Computed values

Na3LiNpO5 in Cm; HSE06 (remark: doubtful: it includes the strain energy of another functional's geometry); enthalpy of mixing ΔH_mix from the I4/m end members Na4NpO5 and Li4NpO5 9.051 meV atom⁻¹